We ran r2SCAN + T-matrix and Boltzmann transport on an oxygen atom occupying a phosphorus lattice site (O_P) in zincblende InP (F-43m) ([defect] = 1×10²⁰ cm⁻³, q = -1, ignoring scattering from mobile carriers) (remark: this method missed its lab check on dopants that give free carriers; the defect's scattering is probably a little low) and found that its lattice thermal conductivity κL at 200 K is 40.5 W/(m·K), its lattice thermal conductivity κL at 400 K is 22.4 W/(m·K) and its lattice thermal conductivity κL at 600 K is 15.3 W/(m·K).

We ran HSE06-D3(BJ)//r2SCAN+rVV10 with a ωB97M-V cluster correction on the etch step (*Ge)GeHCl2 + HF(g) → *GeH + GeHCl2F(g) (HF breaking the last Ge-Ge back bond) on H-terminated Ge(111) (one H per surface Ge atom) (A_cell = 1.25 nm²) (remark: r2SCAN+rVV10 missed its lab check on barriers) and found that its E(TS) − E(adsorbed reactants) is 2.29 eV, its barrier height relative to the separated reactants is 2.06 eV and its activation energy of the reverse reaction starting from the adsorbed products is 2.05 eV.

We ran DFT-r2SCAN on an In atom (bonded to 5 O; 3.81 Å from the defect) at interstitial H (charge -1; as H on metal; nearest metals In at 2.0 Å, In at 2.0 Å, Zn at 2.4 Å, Zn at 2.9 Å and In at 3.1 Å) in low-density amorphous InGaZnO4 (5.53 g/cm³) (remark: such values missed their lab check, which had only other elements; a learned potential made the glass; usually not the lowest form at this charge) and found that its ¹¹⁵In nuclear quadrupole coupling constant (C_Q) is 194 MHz and its ηQ is 0.83.

We ran transition-state theory on ωB97M-V//r2SCAN+rVV10 on WF6 adsorbed on a-Al2O3 (7.2 OH/nm²) (in-plane cell area 1.11 nm²) (remark: not checked against measurements; includes a surface proton's move; one patch of a glass that a learned potential made; the slab has a lower form) and found that its Arrhenius Ea for molecular desorption at 250 °C is 1.88 eV, its log10 of the rate coefficient for molecular desorption in s⁻¹ at 150 °C is -3.9, its log10 of the rate coefficient for molecular desorption in s⁻¹ at 250 °C is 0.4, its log10 of the rate coefficient for molecular desorption in s⁻¹ at 350 °C is 3.3 and its log10 of the rate coefficient for molecular desorption in s⁻¹ at 450 °C is 5.4.

We ran DFT-PBEsol on pseudomorphic Ru on Pd(100) (remark: the same calculation in r2SCAN+rVV10 missed its lab check on wetting) and found that its energy change per atom on transferring metal from its unstrained bulk to monolayer 1 (negative when it wets) is 1.12 eV, its incremental formation energy per atom of layer 2 vs. unstrained bulk metal is -0.25 eV, its incremental formation energy per atom of layer 3 vs. unstrained bulk metal is 0.38 eV, its energy per unit area to cover the bare substrate with one monolayer taken from the bulk metal is 2.40 J m-2, its first-layer binding energy per atom with respect to isolated gas-phase atoms (positive if bound) is 6.64 eV and its burial energy per atom of the first monolayer, below the substrate's top layer is -0.82 eV.

When gaseous Ti(NMe2)2 (name: bis(dimethylamido)titanium) is calculated with ωB97M-V//ωB97X-D3(BJ) (remark: the singlet is spin-contaminated, so the true gap is probably about twice this), the singlet–triplet electronic energy gap (ES − ET) is 0.26 eV.

When acid hydrolysis of the Si–O bond in the SiO2 cluster model Si(OSiH3)2Cl-OSiH3 by aqueous H3O⁺ (associative attack at 1 molar etchant, with 3 more water molecules included explicitly) is calculated with ωB97M-V/SMD//B3LYP-D4 (remark: this method missed its lab check; a lower path may exist; probably too high, as the hydronium must stay beside the bond), the gas-phase electronic contribution to the activation free energy at 25 °C is 25.3 kJ/mol, the solvation contribution to the Gibbs free energy of activation (implicit solvent, 25 °C) is 22.9 kJ/mol, the ZPE correction to the activation free energy at 25 °C is 4.9 kJ/mol, the thermal contribution to the activation enthalpy (excluding zero-point energy) at 25 °C is -3.0 kJ/mol and the −TΔS contribution to ΔG‡ at 25 °C is 65.9 kJ/mol.

We ran DFT-r2SCAN on a self-supporting film (orientation (100), thickness 1.31 nm) of CoSi (P213) (24 atomic planes, Co/Si-terminated top and bottom, each cut 0.87 Å above the next Co/Si plane, 300 K, J ∥ lower-σ in-plane <100> axis) (remark: not checked against measurements; magnetic here, unlike the bulk, perhaps spuriously; functionals differ widely on its moments) and found that its ballistic-limit G/W is 2.74 G₀/nm, its area-specific ballistic conductance G_bal/A is 0.161 ×10¹⁵ S/m², its ballistic conductance per unit area normalised by its bulk value is 2.46, its CRTA conductivity divided by the bulk value at identical τ is 2.14 and its relative contribution of the higher-conductance spin channel to the ballistic conductance is 50 %.

We ran optB88-vdW//rev-vdW-DF2 on CH3CH2CH2CH on Mo(110) (remark: the same calculation in rev-vdW-DF2 missed its lab check) and found that its ΔE_form (ref. CH4(g) and H2(g)) is 1.79 eV.

When the gas-phase dissociation tBu-dad⁻ → (CH3)3CNCHCNC(CH3)3⁻ + H (parent molecule: 1,4-di-tert-butyl-1,4-diazabutadiene) is calculated with ωB97M-V//ωB97X-D3(BJ) (remark: not checked against measurements), the dissociation energy D_0 is 3.05 eV.

When the band of the rock of CH3 bonded to Al and Si (mixed with the rock of CH3 bonded to Si; skeletal bend at Al bonded to four N; one mode per cell) at the reacting site after the step SiMe3(NMe2) → SiMe3* + NMe2* on bare AlN(10-10) (0.9 nm² cell) is calculated with r2SCAN+rVV10 (remark: not checked against measurements; the product may have lower forms), the infrared band strength per cell for out-of-plane polarisation is 0.0 km/mol.

We ran DFT-r2SCAN on Cu on N's site in ZrN (Fm-3m) (remark: not checked against measurements) and found that its solution energy of Cu relative to bulk Cu and N2 is 5.83 eV.